Simulation summary

According to r2SCAN+U, trigonal Sr3MnNb2O9 in P-3m1 has a manganese electric field gradient (Vzz) of -1.02 ×10²¹ V/m², an EFG asymmetry (Mn) of 0.03, an absolute value of eQV_zz/h at the manganese nucleus of 8.16 MHz, a highest Mn NQR frequency of 2.45 MHz, a niobium electric field gradient (Vzz) of 1.33 ×10²¹ V/m² and an EFG asymmetry (Nb) of 0.01.

According to r2SCAN+rVV10, In2Te3 in Imm2 has an indium electric field gradient (Vzz) of -7.09 ×10²¹ V/m², an EFG asymmetry (In) of 0.17, an absolute value of eQV_zz/h at the indium nucleus of 132 MHz and a highest In NQR frequency of 22.0 MHz.

According to DFT (r2SCAN), FrAg2F7 in C2/c has a francium electric field gradient (Vzz) of -5.85 ×10²¹ V/m², an EFG asymmetry (Fr) of 0.75, a silver electric field gradient (Vzz) of -24.4 ×10²¹ V/m² and an EFG asymmetry (Ag) of 0.05.

According to r2SCAN+rVV10, triclinic TlAgSn2Cl6 in P1 has a thallium electric field gradient (Vzz) of 4.76 ×10²¹ V/m², an EFG asymmetry (Tl) of 0.93, a silver electric field gradient (Vzz) of 6.58 ×10²¹ V/m² and an EFG asymmetry (Ag) of 0.16.

According to DFT (r2SCAN), orthorhombic RbBF4 in Pnma has a rubidium electric field gradient (Vzz) of -1.79 ×10²¹ V/m², an EFG asymmetry (Rb) of 0.83, an absolute value of eQV_zz/h at the rubidium nucleus of 5.77 MHz, a highest Rb NQR frequency of 3.20 MHz, a boron electric field gradient (Vzz) of -0.132 ×10²¹ V/m² and an EFG asymmetry (B) of 0.73.

At the DFT (r2SCAN) level, trigonal Zr4In2CN in P-3m1 shows an indium electric field gradient (Vzz) of -25.7 ×10²¹ V/m², an EFG asymmetry (In) of 0.00, an absolute value of eQV_zz/h at the indium nucleus of 479 MHz, a highest In NQR frequency of 79.9 MHz, a carbon electric field gradient (Vzz) of 0.18 ×10²¹ V/m² and an EFG asymmetry (C) of 0.00.

According to DFT (r2SCAN), tetragonal V2FeB2 in P4/mbm has a boron electric field gradient (Vzz) of 0.05 ×10²¹ V/m², an EFG asymmetry (B) of 0.99, an absolute value of eQV_zz/h at the boron nucleus of 0.048 MHz and a highest B NQR frequency of 0.028 MHz.

According to DFT (r2SCAN), Mg4Au2Zn in R-3m has a zinc electric field gradient (Vzz) of -0.05 ×10²¹ V/m², an EFG asymmetry (Zn) of 0.00, an absolute value of eQV_zz/h at the zinc nucleus of 0.147 MHz and a highest Zn NQR frequency of 0.044 MHz.

According to r2SCAN+rVV10, monoclinic CsPdPaSe3 in P21/m has a cesium electric field gradient (Vzz) of -6.63 ×10²¹ V/m², an EFG asymmetry (Cs) of 0.64, an absolute value of eQV_zz/h at the cesium nucleus of 0.550 MHz and a highest Cs NQR frequency of 0.113 MHz.

At the DFT (r2SCAN) level, orthorhombic Ba4AgAuO in Cmcm shows a silver electric field gradient (Vzz) of -4.41 ×10²¹ V/m², an EFG asymmetry (Ag) of 0.53, an oxygen electric field gradient (Vzz) of 2.43 ×10²¹ V/m², an EFG asymmetry (O) of 0.08, an absolute value of eQV_zz/h at the oxygen nucleus of 1.50 MHz and a highest O NQR frequency of 0.450 MHz.

At the DFT (r2SCAN) level, tetragonal LaMgAgGe2 in I-4m2 shows a lanthanum electric field gradient (Vzz) of 5.05 ×10²¹ V/m², an EFG asymmetry (La) of 0.00, an absolute value of eQV_zz/h at the lanthanum nucleus of 25.2 MHz, a highest La NQR frequency of 5.39 MHz, a magnesium electric field gradient (Vzz) of -0.75 ×10²¹ V/m² and an EFG asymmetry (Mg) of 0.00.

According to DFT (r2SCAN), BaAlRuO6 in P312 has an oxygen electric field gradient (Vzz) of 8.79 ×10²¹ V/m², an EFG asymmetry (O) of 0.71, an absolute value of eQV_zz/h at the oxygen nucleus of 5.44 MHz and a highest O NQR frequency of 1.51 MHz.

According to DFT (r2SCAN), orthorhombic AgCuSnSe4 in Imma has a tin electric field gradient (Vzz) of -6.32 ×10²¹ V/m² and an EFG asymmetry (Sn) of 0.25.

At the DFT (r2SCAN) level, tetragonal HfZr9In2 in P4/mmm shows a hafnium electric field gradient (Vzz) of -10.5 ×10²¹ V/m², an EFG asymmetry (Hf) of 0.00, an absolute value of eQV_zz/h at the hafnium nucleus of 855 MHz, a highest Hf NQR frequency of 183 MHz, an indium electric field gradient (Vzz) of 2.58 ×10²¹ V/m² and an EFG asymmetry (In) of 0.00.

At the r2SCAN+U level, rhombohedral CdCrF6 in R-3 shows a fluorine electric field gradient (Vzz) of 11.4 ×10²¹ V/m² and an EFG asymmetry (F) of 0.14.

At the DFT (r2SCAN) level, trigonal SrGaSn in P3m1 shows a strontium electric field gradient (Vzz) of 1.83 ×10²¹ V/m², an EFG asymmetry (Sr) of 0.00, an absolute value of eQV_zz/h at the strontium nucleus of 13.5 MHz, a highest Sr NQR frequency of 2.25 MHz, a gallium electric field gradient (Vzz) of 2.10 ×10²¹ V/m² and an EFG asymmetry (Ga) of 0.00.